First-principles data

[r2SCAN meta-GGA] CaAl2O7B2 (space group R-3c), at 300 K: lattice thermal conductivity within one 100 nm grain (a) = 3.9 W/(m K), lattice thermal conductivity within one 100 nm grain (b) = 3.9 W/(m K), lattice thermal conductivity within one 100 nm grain (c) = 3.1 W/(m K)
[r²SCAN+rVV10] TaSr3P3O (space group Pnma), at 600 K: lattice thermal conductivity within one 100 nm grain (a) = 1.6 W/(m K), lattice thermal conductivity within one 100 nm grain (b) = 1.8 W/(m K), lattice thermal conductivity within one 100 nm grain (c) = 1.0 W/(m K)
[r²SCAN+rVV10] Nb3SeBr7 (space group P3m1), at 600 K: lattice thermal conductivity within one 100 nm grain (a) = 2.0 W/(m K), lattice thermal conductivity within one 100 nm grain (b) = 2.0 W/(m K), lattice thermal conductivity within one 100 nm grain (c) = 0.41 W/(m K)
[r²SCAN+U] CrScSr3O6 (space group R-3c), at 300 K: lattice thermal conductivity within one 100 nm grain (a) = 3.8 W/(m K), lattice thermal conductivity within one 100 nm grain (b) = 3.8 W/(m K), lattice thermal conductivity within one 100 nm grain (c) = 11 W/(m K)
[r2SCAN meta-GGA] Er2SrS4 (space group Pnma), at 600 K: lattice thermal conductivity within one 100 nm grain (a) = 0.72 W/(m K), lattice thermal conductivity within one 100 nm grain (b) = 1.6 W/(m K), lattice thermal conductivity within one 100 nm grain (c) = 0.92 W/(m K)
[r2SCAN meta-GGA] Ca3BN3 (space group P4/mmm), at 600 K: lattice thermal conductivity within one 100 nm grain (a) = 4.9 W/(m K), lattice thermal conductivity within one 100 nm grain (b) = 4.9 W/(m K), lattice thermal conductivity within one 100 nm grain (c) = 2.1 W/(m K)
[r²SCAN+U] Ruddlesden-Popper Ni2K3F7, at 300 K: lattice thermal conductivity within one 100 nm grain (a) = 2.9 W/(m K), lattice thermal conductivity within one 100 nm grain (b) = 2.9 W/(m K), lattice thermal conductivity within one 100 nm grain (c) = 1.2 W/(m K)
[r²SCAN+rVV10] SnHgRb2Te4 (space group I-42m), at 300 K: lattice thermal conductivity within one 100 nm grain (a) = 0.40 W/(m K), lattice thermal conductivity within one 100 nm grain (b) = 0.40 W/(m K), lattice thermal conductivity within one 100 nm grain (c) = 0.78 W/(m K)
[r2SCAN meta-GGA] RhAsS (space group Pca2_1), at 300 K: lattice thermal conductivity within one 100 nm grain (a) = 13 W/(m K), lattice thermal conductivity within one 100 nm grain (b) = 11 W/(m K), lattice thermal conductivity within one 100 nm grain (c) = 15 W/(m K)
[r²SCAN+rVV10] CdAlSbTe (space group R3m), at 600 K: lattice thermal conductivity within one 100 nm grain (a) = 2.6 W/(m K), lattice thermal conductivity within one 100 nm grain (b) = 2.6 W/(m K), lattice thermal conductivity within one 100 nm grain (c) = 1.6 W/(m K)
[r2SCAN meta-GGA] Ba2PN3 (space group P-1), at 300 K: lattice thermal conductivity within one 100 nm grain (a) = 1.2 W/(m K), lattice thermal conductivity within one 100 nm grain (b) = 1.5 W/(m K), lattice thermal conductivity within one 100 nm grain (c) = 1.5 W/(m K)
[r2SCAN meta-GGA] alpha-calcium pentafluoroaluminate, at 300 K: lattice thermal conductivity within one 100 nm grain (a) = 4.2 W/(m K), lattice thermal conductivity within one 100 nm grain (b) = 2.6 W/(m K), lattice thermal conductivity within one 100 nm grain (c) = 4.9 W/(m K)